Relaxed structures from a DFT study of interstitial Ag at the perfect screw dislocation in Si (Fd-3m)

They can include metastable forms and reference structures, such as a clean host or a free molecule. Learned potentials proposed many of the starting structures, and made any amorphous part.

The defect in the dipole's cell (AgSi576, charge -3), relaxed in r2SCAN:
577
Lattice="20.3435 -18.8596 1.9249 19.8426 18.8596 -1.9245 0 0 15.3992" pbc="T T T"
Si 28.891 9.813 -0.958
Si 13.283 8.971 -0.695
Si 26.658 9.069 -0.735
Si 13.277 6.615 -0.628
Si 15.505 9.773 -0.559
Si 24.417 13.007 -0.581
Si 17.761 5.876 -0.468
Si 24.432 5.931 -0.54
Si 19.979 6.684 -0.458
Si 19.974 9.039 -0.501
Si 22.196 9.844 -0.543
Si 15.507 12.13 -0.528
Si 22.194 12.201 -0.491
Si 17.726 12.934 -0.453
Si 17.787 3.523 -0.325
Si 17.706 15.289 -0.32
Si 19.917 16.105 -0.298
Si 15.734 0.364 -0.025
Si 39.052 0.385 0.013
Si 19.848 18.456 -0.044
Si 13.57 -0.453 0.052
Si 5.596 0.443 0.084
Si 24.653 -3.502 0.397
Si 13.508 -2.812 0.366
Si 5.482 2.786 0.365
Si 34.511 3.471 0.383
Si 26.879 -2.696 0.542
Si 32.289 2.646 0.505
Si 11.321 -3.698 0.649
Si 7.715 3.509 0.615
Si 11.307 -6.018 0.721
Si 7.709 5.884 0.707
Si 29.138 -6.666 0.841
Si 30.014 6.663 0.842
Si 30.02 9.024 0.92
Si 9.056 -6.687 1.043
Si 9.925 9.019 0.969
Si 9.925 6.654 1.05
Si 31.35 -5.889 1.174
Si 27.746 3.647 1.22
Si 27.767 5.978 1.163
Si 12.158 9.772 1.183
Si 25.545 9.848 1.233
Si 31.343 -3.497 1.256
Si 12.201 2.681 1.348
Si 14.408 5.846 1.34
Si 25.547 12.212 1.297
Si 6.769 -2.665 1.375
Si 16.63 6.646 1.432
Si 23.319 6.707 1.397
Si 16.628 9.002 1.381
Si 23.317 9.064 1.366
Si 18.849 9.806 1.423
Si 14.384 12.915 1.383
Si 4.551 -3.49 1.496
Si 33.584 -2.802 1.52
Ag 30.245 -0.475 1.538
Si 25.553 2.8 1.519
Si 14.422 3.488 1.489
Si 21.099 5.904 1.474
Si 18.844 12.16 1.465
Si 21.061 12.967 1.456
Si 10.285 -0.55 1.608
Si 18.91 2.736 1.632
Si 21.121 3.549 1.607
Si 21.036 15.321 1.597
Si 33.44 -0.461 1.821
Si 23.359 -0.381 1.915
Si 2.196 0.417 1.908
Si 12.404 0.356 1.887
Si 18.987 0.387 1.905
Si 35.68 0.366 1.912
Si 25.53 0.451 1.853
Si 16.782 -0.431 1.956
Si 6.675 -0.341 2.03
Si 19.15 -16.122 2.185
Si 21.362 -15.306 2.207
Si 21.287 -3.538 2.214
Si 16.836 -2.783 2.192
Si 21.344 -12.951 2.338
Si 19.092 -6.7 2.344
Si 14.624 -3.589 2.296
Si 23.501 -2.723 2.261
Si 35.641 2.708 2.264
Si 4.356 3.576 2.29
Si 16.875 -12.22 2.377
Si 23.563 -12.147 2.414
Si 16.873 -9.861 2.428
Si 23.566 -9.79 2.446
Si 19.096 -9.056 2.386
Si 14.634 -5.944 2.425
Si 21.311 -5.893 2.356
Si 14.649 -13.024 2.465
Si 25.792 -6.627 2.517
Si 10.157 -2.772 2.518
Si 12.411 -9.09 2.623
Si 25.788 -8.983 2.582
Si 12.417 -6.74 2.633
Si 28.039 -3.485 2.587
Si 31.154 3.471 2.553
Si 28.028 -5.856 2.712
Si 8.814 2.865 2.66
Si 31.146 5.839 2.697
Si 8.709 0.558 2.935
Si 28.894 9.824 2.896
Si 7.936 -5.868 3.033
Si 11.058 5.85 3.041
Si 32.508 -6.733 3.095
Si 28.901 2.871 3.083
Si 26.66 6.706 3.143
Si 26.664 9.065 3.133
Si 7.947 -3.499 3.155
Si 30.233 -2.718 3.237
Si 28.735 0.569 3.221
Si 11.062 3.485 3.186
Si 13.282 6.637 3.222
Si 13.28 8.998 3.153
Si 24.434 5.931 3.32
Si 19.971 9.033 3.347
Si 15.507 9.781 3.289
Si 22.192 9.837 3.304
Si 15.505 12.137 3.318
Si 24.412 12.997 3.258
Si 34.719 -3.59 3.438
Si 24.444 3.578 3.448
Si 17.753 5.869 3.379
Si 19.973 6.676 3.388
Si 22.19 12.194 3.355
Si 17.723 12.94 3.396
Si 36.93 -2.783 3.543
Si 3.402 -2.719 3.476
Si 15.56 2.699 3.471
Si 17.776 3.513 3.519
Si 17.704 15.295 3.529
Si 22.236 2.767 3.554
Si 19.915 16.108 3.554
Si 3.244 -0.379 3.821
Si 26.689 -0.379 3.786
Si 36.866 -0.431 3.783
Si 15.607 0.357 3.831
Si 22.295 0.417 3.825
Si 39.076 0.386 3.832
Si 19.836 18.457 3.824
Si 13.382 -0.459 3.932
Si 20.104 -0.403 3.854
Si 5.409 0.438 3.901
Si 32.48 0.368 3.905
Si 22.489 -16.093 4.106
Si 18.021 -15.346 4.141
Si 17.956 -3.569 4.131
Si 20.168 -2.754 4.109
Si 13.494 -2.803 4.214
Si 5.468 2.796 4.215
Si 18 -12.989 4.281
Si 24.685 -12.931 4.341
Si 20.222 -12.182 4.272
Si 20.218 -9.825 4.313
Si 15.757 -6.727 4.338
Si 22.437 -6.665 4.306
Si 17.975 -5.924 4.262
Si 24.634 -3.503 4.25
Si 34.515 3.492 4.254
Si 13.533 -12.244 4.436
Si 15.755 -9.085 4.369
Si 22.441 -9.022 4.356
Si 24.659 -5.862 4.403
Si 26.854 -2.7 4.389
Si 30.38 -0.54 4.395
Si 32.294 2.692 4.404
Si 26.909 -12.151 4.511
Si 13.534 -9.889 4.503
Si 26.914 -9.795 4.522
Si 11.261 -3.526 4.465
Si 7.656 3.681 4.5
Si 11.267 -5.902 4.557
Si 7.67 6.001 4.572
Si 29.153 -6.683 4.694
Si 30.015 6.647 4.689
Si 29.144 -9.043 4.768
Si 9.931 9.024 4.82
Si 30.018 9.012 4.764
Si 9.052 -6.671 4.9
Si 9.922 6.666 4.896
Si 31.404 -6.007 5.009
Si 27.793 5.896 5.033
Si 31.437 -3.68 5.086
Si 27.793 3.525 5.12
Si 12.163 9.771 5.056
Si 25.532 9.866 5.078
Si 25.533 12.221 5.147
Si 6.777 -2.698 5.194
Si 12.21 2.65 5.226
Si 14.405 5.835 5.186
Si 23.309 6.71 5.247
Si 16.627 8.999 5.228
Si 23.312 9.066 5.215
Si 14.393 12.909 5.242
Si 4.556 -3.506 5.333
Si 14.428 3.472 5.342
Si 21.092 5.906 5.323
Si 16.628 6.641 5.281
Si 18.849 9.806 5.27
Si 18.848 12.163 5.311
Si 21.068 12.972 5.303
Si 33.622 -2.807 5.377
Si 25.566 2.784 5.374
Si 21.046 15.328 5.443
Si 8.691 0.532 5.457
Si 18.9 2.737 5.478
Si 21.111 3.551 5.456
Si 33.677 -0.455 5.714
Si 6.572 -0.374 5.736
Si 18.969 0.386 5.728
Si 25.627 0.441 5.704
Si 16.779 -0.434 5.758
Si 23.42 -0.379 5.776
Si 2.198 0.416 5.803
Si 35.839 0.366 5.774
Si 12.302 0.324 5.879
Si 19.157 -16.124 6.028
Si 16.829 -2.784 6.032
Si 21.37 -15.314 6.051
Si 14.619 -3.594 6.14
Si 21.288 -3.535 6.069
Si 23.502 -2.722 6.121
Si 35.673 2.705 6.11
Si 4.354 3.573 6.146
Si 21.348 -12.959 6.185
Si 16.88 -12.211 6.23
Si 19.097 -9.051 6.238
Si 19.093 -6.696 6.198
Si 21.313 -5.89 6.208
Si 14.657 -13.011 6.328
Si 23.568 -12.157 6.263
Si 16.876 -9.854 6.28
Si 23.564 -9.802 6.295
Si 14.633 -5.948 6.266
Si 12.405 -9.089 6.447
Si 25.793 -9.022 6.427
Si 12.409 -6.731 6.436
Si 25.788 -6.662 6.363
Si 28.011 -3.522 6.419
Si 8.819 2.753 6.368
Si 31.122 3.479 6.438
Si 10.164 -2.88 6.509
Si 28.015 -5.884 6.555
Si 31.134 5.849 6.559
Si 28.89 9.815 6.74
Si 10.269 -0.573 6.785
Si 30.42 -0.615 6.845
Si 7.919 -5.864 6.89
Si 11.042 5.844 6.884
Si 32.515 -6.736 6.985
Si 7.915 -3.499 7.033
Si 30.267 -2.927 6.952
Si 11.029 3.477 7.007
Si 26.643 6.729 6.955
Si 13.287 8.964 7.002
Si 26.654 9.077 6.962
Si 28.908 2.754 7.054
Si 13.279 6.61 7.07
Si 15.507 9.768 7.139
Si 24.415 13.01 7.115
Si 17.758 5.877 7.231
Si 24.429 5.929 7.162
Si 19.976 6.685 7.24
Si 19.972 9.04 7.197
Si 22.194 9.846 7.155
Si 15.513 12.124 7.169
Si 22.192 12.203 7.207
Si 17.729 12.931 7.247
Si 34.733 -3.598 7.296
Si 3.42 -2.718 7.318
Si 15.574 2.707 7.329
Si 24.439 3.574 7.292
Si 36.94 -2.786 7.403
Si 22.227 2.767 7.397
Si 17.785 3.523 7.374
Si 17.714 15.286 7.381
Si 19.922 16.104 7.403
Si 32.451 0.322 7.616
Si 22.264 0.415 7.648
Si 3.369 -0.376 7.68
Si 20.065 -0.405 7.691
Si 26.656 -0.386 7.713
Si 36.898 -0.438 7.677
Si 15.733 0.366 7.672
Si 39.079 0.387 7.705
Si 19.855 18.455 7.659
Si 13.569 -0.453 7.75
Si 5.594 0.442 7.782
Si 22.485 -16.092 7.965
Si 18.039 -15.337 7.988
Si 17.944 -3.566 7.979
Si 20.155 -2.754 7.957
Si 28.766 0.543 7.998
Si 18.011 -12.984 8.129
Si 20.229 -12.179 8.118
Si 17.967 -5.922 8.112
Si 24.641 -3.513 8.098
Si 13.508 -2.811 8.065
Si 5.481 2.785 8.065
Si 34.527 3.477 8.091
Si 24.686 -12.932 8.2
Si 20.222 -9.824 8.161
Si 15.751 -9.081 8.22
Si 22.443 -9.023 8.204
Si 15.748 -6.724 8.189
Si 22.438 -6.667 8.154
Si 24.661 -5.87 8.246
Si 26.862 -2.709 8.245
Si 32.31 2.652 8.22
Si 13.523 -12.229 8.29
Si 11.321 -3.698 8.348
Si 7.714 3.505 8.315
Si 26.903 -12.137 8.409
Si 13.522 -9.865 8.352
Si 26.91 -9.787 8.4
Si 11.307 -6.018 8.42
Si 7.708 5.88 8.407
Si 29.151 -6.684 8.543
Si 30.013 6.672 8.544
Si 29.147 -9.045 8.621
Si 30.02 9.031 8.619
Si 9.056 -6.686 8.741
Si 9.927 9.009 8.671
Si 9.924 6.647 8.752
Si 31.381 -5.95 8.876
Si 27.746 3.681 8.925
Si 27.761 6.003 8.86
Si 12.165 9.746 8.89
Si 25.541 9.86 8.929
Si 31.393 -3.594 8.954
Si 12.2 2.681 9.048
Si 14.406 5.847 9.042
Si 25.544 12.22 8.994
Si 6.767 -2.665 9.075
Si 16.63 6.645 9.133
Si 23.314 6.711 9.096
Si 16.627 9.001 9.082
Si 23.315 9.068 9.064
Si 18.848 9.806 9.124
Si 14.393 12.898 9.085
Si 4.549 -3.487 9.194
Si 33.608 -2.817 9.22
Si 25.559 2.796 9.22
Si 14.421 3.489 9.19
Si 21.095 5.907 9.173
Si 18.843 12.16 9.168
Si 21.061 12.968 9.157
Si 10.284 -0.549 9.306
Si 18.906 2.737 9.332
Si 21.116 3.552 9.307
Si 21.035 15.321 9.301
Si 33.555 -0.471 9.523
Si 25.499 0.438 9.547
Si 23.333 -0.382 9.618
Si 2.201 0.416 9.61
Si 12.404 0.357 9.586
Si 18.975 0.387 9.608
Si 35.754 0.36 9.609
Si 16.773 -0.431 9.658
Si 6.672 -0.341 9.731
Si 19.159 -16.121 9.882
Si 21.368 -15.305 9.905
Si 21.28 -3.541 9.913
Si 16.834 -2.783 9.892
Si 21.346 -12.951 10.037
Si 19.091 -6.7 10.044
Si 14.622 -3.589 9.996
Si 23.491 -2.724 9.959
Si 35.665 2.704 9.962
Si 4.356 3.574 9.991
Si 16.881 -12.217 10.077
Si 23.564 -12.149 10.113
Si 16.875 -9.859 10.128
Si 23.565 -9.793 10.145
Si 19.097 -9.056 10.086
Si 14.634 -5.943 10.125
Si 21.31 -5.894 10.055
Si 14.658 -13.021 10.167
Si 25.792 -6.636 10.215
Si 10.157 -2.771 10.217
Si 31.161 3.492 10.249
Si 12.412 -9.087 10.323
Si 25.786 -8.99 10.28
Si 12.418 -6.738 10.332
Si 28.04 -3.504 10.274
Si 28.028 -5.871 10.403
Si 8.812 2.864 10.361
Si 31.153 5.855 10.396
Si 28.783 0.57 10.486
Si 8.707 0.557 10.635
Si 28.893 9.832 10.595
Si 7.935 -5.865 10.731
Si 11.058 5.848 10.745
Si 32.523 -6.768 10.805
Si 28.912 2.876 10.764
Si 26.65 6.735 10.832
Si 26.658 9.086 10.829
Si 7.947 -3.497 10.854
Si 30.271 -2.82 10.86
Si 11.061 3.482 10.887
Si 13.282 6.633 10.93
Si 13.28 8.994 10.866
Si 24.432 5.936 11.016
Si 19.971 9.034 11.047
Si 15.507 9.777 10.993
Si 22.192 9.839 11.004
Si 15.505 12.131 11.025
Si 24.412 12.997 10.96
Si 34.73 -3.609 11.137
Si 24.446 3.582 11.142
Si 17.753 5.87 11.081
Si 19.972 6.678 11.089
Si 22.19 12.195 11.055
Si 17.723 12.938 11.101
Si 36.937 -2.789 11.246
Si 3.401 -2.719 11.178
Si 15.559 2.699 11.172
Si 17.774 3.514 11.221
Si 17.7 15.294 11.237
Si 22.235 2.772 11.251
Si 19.911 16.107 11.259
Si 26.764 -0.338 11.421
Si 3.242 -0.379 11.526
Si 36.888 -0.437 11.495
Si 15.605 0.358 11.535
Si 22.282 0.423 11.524
Si 32.545 0.365 11.525
Si 39.09 0.384 11.543
Si 19.833 18.455 11.538
Si 30.438 -0.587 11.638
Si 13.38 -0.459 11.634
Si 20.095 -0.401 11.556
Si 5.407 0.437 11.603
Si 22.49 -16.094 11.806
Si 18.036 -15.342 11.84
Si 17.956 -3.568 11.831
Si 20.167 -2.752 11.809
Si 24.643 -3.49 11.939
Si 13.494 -2.802 11.915
Si 5.467 2.795 11.917
Si 34.529 3.493 11.943
Si 18.008 -12.986 11.981
Si 24.684 -12.933 12.041
Si 20.227 -12.179 11.972
Si 20.222 -9.822 12.013
Si 15.758 -6.725 12.037
Si 22.442 -6.659 12.003
Si 17.977 -5.923 11.962
Si 13.54 -12.235 12.135
Si 15.758 -9.08 12.068
Si 22.445 -9.018 12.055
Si 24.665 -5.853 12.097
Si 26.862 -2.666 12.056
Si 32.312 2.686 12.077
Si 26.908 -12.154 12.211
Si 13.539 -9.883 12.203
Si 26.911 -9.8 12.222
Si 11.262 -3.524 12.164
Si 7.654 3.681 12.201
Si 11.268 -5.899 12.256
Si 7.668 6.001 12.272
Si 29.147 -6.691 12.391
Si 30.019 6.661 12.382
Si 29.14 -9.049 12.467
Si 9.928 9.027 12.522
Si 30.02 9.022 12.462
Si 9.052 -6.666 12.599
Si 9.92 6.668 12.597
Si 31.401 -6.032 12.704
Si 27.79 5.925 12.708
Si 31.419 -3.714 12.758
Si 27.785 3.566 12.77
Si 12.157 9.782 12.765
Si 25.533 9.867 12.782
Si 25.534 12.221 12.85
Si 6.777 -2.698 12.895
Si 12.21 2.649 12.927
Si 14.406 5.833 12.891
Si 23.311 6.712 12.946
Si 16.628 8.999 12.932
Si 23.312 9.067 12.915
Si 14.385 12.911 12.944
Si 4.556 -3.506 13.035
Si 14.429 3.471 13.046
Si 21.093 5.908 13.022
Si 16.629 6.641 12.984
Si 18.85 9.806 12.973
Si 18.848 12.162 13.014
Si 21.068 12.971 13.005
Si 33.604 -2.835 13.061
Si 25.572 2.795 13.067
Si 21.046 15.327 13.146
Si 8.691 0.532 13.157
Si 18.902 2.738 13.178
Si 21.113 3.554 13.155
Si 33.655 -0.485 13.381
Si 6.573 -0.374 13.436
Si 18.971 0.387 13.434
Si 25.666 0.45 13.356
Si 16.78 -0.434 13.461
Si 23.447 -0.371 13.45
Si 2.196 0.415 13.511
Si 35.818 0.357 13.47
Si 12.302 0.324 13.581
Si 19.162 -16.125 13.731
Si 16.83 -2.783 13.733
Si 21.373 -15.314 13.753
Si 14.62 -3.592 13.841
Si 21.297 -3.528 13.766
Si 23.515 -2.713 13.814
Si 35.668 2.699 13.807
Si 4.353 3.575 13.847
Si 21.35 -12.958 13.886
Si 16.884 -12.209 13.929
Si 19.101 -9.048 13.938
Si 19.097 -6.692 13.897
Si 21.318 -5.884 13.906
Si 14.662 -13.01 14.024
Si 23.569 -12.155 13.964
Si 16.879 -9.852 13.98
Si 23.565 -9.799 13.994
Si 14.634 -5.946 13.965
Si 12.407 -9.083 14.145
Si 25.792 -9.019 14.125
Si 12.41 -6.727 14.135
Si 25.787 -6.657 14.059
Si 27.998 -3.507 14.092
Si 30.355 -0.579 14.091
Si 8.819 2.753 14.068
Si 31.15 3.499 14.104
Si 28.01 -5.871 14.245
Si 10.164 -2.88 14.209
Si 31.142 5.863 14.248
Si 10.268 -0.573 14.486
Si 7.919 -5.864 14.591
Si 30.242 -2.87 14.575
Si 11.041 5.846 14.585
Si 32.502 -6.72 14.697
Si 7.916 -3.499 14.734
Si 28.918 2.84 14.686
Si 11.028 3.478 14.708
Si 26.651 6.719 14.655
Si 34.712 -3.597 14.995
Si 3.42 -2.72 15.021
Si 15.577 2.705 15.029
Si 24.442 3.578 14.986
Si 36.921 -2.785 15.106
Si 22.233 2.768 15.094
Si 32.346 0.324 15.231
Si 22.295 0.416 15.338
Si 28.744 0.589 15.255
Si 3.372 -0.377 15.383
Si 20.087 -0.402 15.388
Si 26.652 -0.375 15.394
Si 36.858 -0.436 15.387
Si 22.485 -16.092 15.668
Si 18.035 -15.341 15.687
Si 17.95 -3.563 15.678
Si 20.164 -2.752 15.656
Si 18.009 -12.986 15.829
Si 20.228 -12.179 15.818
Si 17.971 -5.918 15.811
Si 24.687 -12.93 15.901
Si 20.223 -9.823 15.861
Si 15.754 -9.077 15.918
Si 22.445 -9.019 15.904
Si 15.751 -6.721 15.888
Si 22.442 -6.661 15.854
Si 24.666 -5.862 15.945
Si 13.529 -12.22 15.985
Si 13.526 -9.858 16.05
Si 26.903 -12.132 16.109
Si 26.91 -9.781 16.099
Si 29.144 -9.032 16.32
